Q: What does transition-state theory on r2SCAN+rVV10 give for one Ne atom in fluorosilicate glass (SiOF) with 7% F (modelled as Si36F8O68) (at one cell's bottleneck, in a ring of 8 Si and 8 O atoms, centred 2.38 Å from the nearest atom of the undisturbed glass, closest contact Ne to O 2.58 Å) (remark: not checked against measurements; the glass is a bond-switching model; uncertain by an order of magnitude or more; a real film may be far more permeable)?
A: The log10 P at 25 °C for that cell (dilute-gas permeability P in mol/(m·s·Pa)) is -14.5, the log10 P at 200 °C for that cell (dilute-gas permeability P in mol/(m·s·Pa)) is -14.1, the log10 P at 400 °C for that cell (dilute-gas permeability P in mol/(m·s·Pa)) is -13.9 and the log10 P at 900 °C for that cell (dilute-gas permeability P in mol/(m·s·Pa)) is -13.6.

Task: estimate the DFT (PBEsol) result for the band of the symmetric P-H stretch of PH2 bonded to Si (one mode per cell) at the reacting site after the step PH3(g) → PH2* + H* (at two neighbouring top atoms (bare Si and bare Si)) on H/Si(111) (H-capped everywhere but the reacting site) (simulation cell of 1.2 nm²) (remark: not checked against measurements; the product may have lower forms).
Answer: infrared intensity I⊥ (per cell, field perpendicular to the surface plane) 1.9 km/mol

Q: What does DFT (r2SCAN) give for C trapped at a vacancy of N in Ti2N (P42/mnm) (C next to 6 Ti) (remark: not checked against measurements; the lowest interstitial has a host atom off its site, which may take a high barrier to reach; in the undisturbed crystal it would dissolve less, bind to vacancies much more strongly and perhaps move faster)?
A: The vacancy trapping energy of interstitial carbon neglecting zero-point energy (positive when trapping is favorable) is 2.01 eV and the binding energy Eb between the vacancy and the C interstitial (zero-point vibrations included, positive if binding is favourable) is 2.01 eV.

Task: estimate the r2SCAN on r2SCAN+rVV10 geometries result for bulk non-polar orthorhombic (Pbcn) HfO2 (remark: not checked against measurements).
Answer: energy measured from that of the bulk P21/c monoclinic structure 92.7 meV per cation

Q: What does r2SCAN ΔSCF on r2SCAN+rVV10 geometries give for a C atom (in C4H4; bonded to H and 2 C, and to W of the surface) of reacted thiophene (split into C4H4 (on W) and S (on W)) on bare W(110) (coverage 0.88 per nm²) (remark: its lab check passed, but had no case like this; other products may be lower)?
A: The Fermi-referenced C 1s XPS binding energy calibrated to a single measured peak is 284.06 eV.

Task: estimate the r2SCAN+rVV10 result for the reaction O-H* + Hf(MeCp)2Me(OMe) → O-Hf(MeCp)2(OMe)* + CH4 (Hf(MeCp)2Me(OMe) = methoxo(methyl)bis(methylcyclopentadienyl)hafnium) at a full inhibitor layer of trimethoxy(propyl)silane (bound by Si(nPr)(OMe)3 + H* → SiC5H13O2* + CH4O; 2.8 per nm²) on OH-terminated amorphous SiO2 (4.1 OH nm⁻²) (supercell area of 1.45 nm²) (remark: not checked against measurements; a structure isn't fully relaxed; from a constrained structure, not a true saddle; one patch of a glass that a learned potential made; the slab has a lower form).
Answer: ETS − E(separated reactants) 3.45 eV, surface reaction barrier starting from the adsorbed state 4.14 eV and change in transition-state energy due to the inhibitor (inhibited − uninhibited, most favorable site on each) 4.18 eV

Q: What does r2SCAN on r2SCAN+rVV10 geometries give for a surface O atom (bonded to H and Zr, and to Si of the adsorbate; donating an H bond to I; 0.7 Å above the adsorbate-free surface's top heavy atom) beside reacted SiH2I2 (split into SiH2 (on O and Zr), I (on Zr) and I (with no bond to the surface)) on hydroxylated monoclinic ZrO2(-111), with 4.5 bridging OH per nm² (coverage 0.75 per nm²) (remark: other products may be lower)?
A: The Bader effective charge of oxygen in the ground state is -1.48 e and the O Bader charge (core-hole state, incl. hole charge) is -0.91 e.

Q: What does HSE06 on r2SCAN+rVV10 geometries give for the 180° DW on (100) in tetragonal BaTiO3 (at -3% biaxial strain perpendicular to the polar axis) (remark: not checked against measurements)?
A: The theoretical bandgap (of a single domain, on the supercell's k-mesh) is 3.5 eV, the theoretical bandgap (with the walls, on the supercell's k-mesh) is 3.4 eV, the upward shift of the valence band top from its single-domain position is 0.00 eV and the conduction band minimum relative to that of a single domain is -0.02 eV.

Q: What does DFT (r2SCAN) give for the point defect Hf_Nb in trigonal LN?
A: The d_min(Hf–O), q = +3 is 1.92 angstrom, the off-centre displacement of the Hf atom at charge +3 is 0.34 angstrom, the d_min(Hf–O), q = 0 is 1.98 angstrom and the off-centre displacement of the Hf atom at charge 0 is 0.17 angstrom.

Task: estimate the HSE06 on r2SCAN geometries result for an In atom (with a share of the trapped electrons; neighbours O at 2.15, 2.18, 2.27, 2.31 and 2.39 Å; nearest metal In at 2.83 Å; 2.74 Å from the defect) at interstitial H (charge -1; as a hydroxyl; nearest metals Ga at 2.4 Å, In at 2.6 Å, In at 2.7 Å, In at 3.2 Å and In at 3.2 Å) in a-In–Ga–Zn–O with cation ratio In:Ga:Zn = 2:2:1 (remark: such values missed their lab check, which had only other elements; a learned potential made the glass; metals trap two of the electrons, and in HSE06 such forms are almost never as stable as charge +1; includes a lasting rearrangement of the glass).
Answer: nuclear quadrupole interaction constant C_Q(¹¹⁵In) -280 MHz and quadrupolar asymmetry parameter ηQ 0.29

Task: estimate the DFT (r2SCAN) result for polar orthorhombic HfO2 (space group 29) with a cation-site Ce fraction of 6.25% ((111) film, equibiaxial strain -1%, one SQS realization (Hf30Ce2O64), lowest unconstrained path found for polarization switching in 32 f.u.) (remark: not checked against measurements).
Answer: polarisation switching barrier 44.4 meV per formula unit

Task: estimate the rev-vdW-DF2//r2SCAN+rVV10 result for the removal of one surface atom as SiF4(g) on rearranged clean β-Si3N4(0001) following N → 3 F substitution at 2.0 sites/nm² (cell area 1.50 nm²) (remark: not checked against measurements; a rebuilt layer, which a real surface needn't reach; an upper bound).
Answer: ΔE_removal at the most favorable site found, with any ligands drawn from the surface 9.77 eV

Q: What does DFT (r2SCAN) give for O at the metal/ceramic-type coincidence boundary joining Ir(111) to the Si-terminated (111) face of 3C-SiC (solute at the most stable interstitial site, one per 0.77 nm², 4:3 coincidence cell, 30° rotation, SiC strained by 1.9% and 1.9%) (remark: not checked against measurements; an idealized interface, with no sites tried inside the SiC)?
A: The solute segregation energy, referenced to a substitutional site in bulk Ir (negative values favour segregation) is -2.44 eV.

Q: What does rev-vdW-DF2 give for the band of the S-H stretch of SH bonded to Zn (the lower in wavenumber of 2 such; one mode per cell) on sphalerite-type ZnS(110) with a 2:1 mix of molecular and dissociated (SH + H) H2S, totaling one molecule per surface Zn (simulation cell of 1.2 nm²)?
A: The band position (harmonic approximation) is 2462 1/cm.

Task: estimate the LAK on r2SCAN geometries result for a Ga atom (bonded to 4 O; 2.68 Å from the defect) at an O vacancy (charge +2; the missing O was bonded to 2 In and 1 Ga; nearest metals In at 2.1 Å, In at 2.3 Å, Ga at 2.7 Å, Ga at 3.3 Å and Ga at 3.9 Å) in a-InGaZnO4 (low density, 4.75 g/cc) (remark: such values missed their lab check; a learned potential made the glass).
Answer: C_Q(⁷¹Ga) 13.9 MHz

Task: estimate the DFT (r2SCAN) result for Cd on Re's site at the I2 stacking fault on (0001) in Re (P63/mmc).
Answer: Bader charge of Cd at the site nearest the fault plane 0.11 e, d_min(Cd–X) at the site nearest the fault plane, X = any neighboring atom 2.815 angstrom, net atomic charge of Cd from Bader analysis, far from the fault 0.03 e, distance between Cd and its closest neighboring atom, far from the fault 2.786 angstrom and ΔV_rel at a site remote from the fault plane 2.9 Å3

Q: What does r2SCAN+rVV10 + harmonic transition-state theory on rescaled rev-vdW-DF2 geometries and vibrations give for subsurface H migration toward the (111) surface of Cu (from the most stable absorbed state of H at depth 2.15–4.3 Å to that at depth ≤ 2.15 Å, at 2.0 atoms/nm², tunneling ignored)?
A: The lg(k/s⁻¹) at 200 °C is 8.2, the lg(k/s⁻¹) at 300 °C is 9.1 and the lg(k/s⁻¹) at 400 °C is 9.6.

Q: What does harmonic transition-state theory on optB88-vdW//rev-vdW-DF2 give for HCOOH* + I* -> HCOO* + HI* on Mo (110) (remark: the same calculation in rev-vdW-DF2 missed its lab check on barriers)?
A: The log10 of the forward reaction rate per site in s⁻¹ at unit coverages and 200 °C is 0.2, the log10 of the forward reaction rate per site in s⁻¹ at unit coverages and 300 °C is 2.4, the log10 of the forward reaction rate per site in s⁻¹ at unit coverages and 400 °C is 3.9 and the log₁₀(k_−1/s⁻¹), reverse step, per site with θ = 1 for each reacting adsorbate, T = 300 °C is 12.5.

Task: estimate the LC-ωPBE-D3(BJ)/SMD//B3LYP-D4 with no outer waters result for the aqueous complexation reaction [Al(H2O)6]³⁺ + C3H6NO2⁻ = [Al(C3H7NO2)(OH)(H2O)4]²⁺ + H2O (ligand, in any protonation state: β-alaninate) (remark: the same calculation in ωB97M-V/SMD missed its lab check; the method's mean absolute error on like measurements is 8.8 log units).
Answer: log10 K_assoc at T = 25 °C 22.4

Q: What does optB88-vdW//rev-vdW-DF2 give for Ir(111) with an adlayer of H atoms (A = 1.03 nm²)?
A: The ΔEf per adsorbate at 15.5 nm^-2 vs. H2(g), mean is -0.40 eV, the ΔEf per adsorbate at 17.4 nm^-2 vs. H2(g), mean is -0.36 eV, the ΔEf per adsorbate at 21.3 nm^-2 vs. H2(g), mean is -0.29 eV and the ΔEf per adsorbate at 23.3 nm^-2 vs. H2(g), mean is -0.25 eV.

Task: estimate the ωB97M-V//ωB97X-D3(BJ) result for gaseous PtOF2⁺ (doublet, cation of: difluorooxoplatinum).
Answer: change in electronic energy from doublet to quartet 0.50 eV

Q: What does r2SCAN ΔSCF give for the N_C-H_i complex in cubic diamond (carbon) (charge 0, atom: C with 1 H at 1.04 Å and 3 C at 1.49 Å, 1.0 Å from the defect) (remark: such values missed their lab check; it made C-H's shift too negative)?
A: The C 1s core-level shift relative to the perfect crystal is -2.25 eV.

Q: What does RPBE//rev-vdW-DF2 give for an adlayer of acac on Ni/Si-terminated NiSi(010) (axes b < a < c) (1.73 nm² cell, acac: acetylacetonate) (remark: not checked against measurements; a forced packing, past saturation)?
A: The E_f/adsorbate (mean) at 4.0 per nm², gas references CH4, H2O and H2 is 6.50 eV and the E_f/adsorbate (mean) at 4.6 per nm², gas references CH4, H2O and H2 is 6.94 eV.

Q: What does rev-vdW-DF2//r2SCAN+rVV10 give for the ligand transfer F* + SiCl2(CH3)2 → Cl* + SiFCl(CH3)2, which hands Cl to the added Zr atom (originally bonded to 6 F) on (100) surface of β-ZrF4 with one ZrF4 unit added (cell area 1.54 nm²) (remark: not checked against measurements)?
A: The adsorption energy before reaction (negative if bound) is -0.53 eV, the overall reaction energy, separated reactants to separated products is 0.05 eV, the reaction energy before product desorption, relative to the separated reactants is -0.68 eV, the energy to desorb the gaseous product is 0.73 eV and the energy of the separated products relative to the separated reactants, in the most stable surface configuration found is -0.13 eV.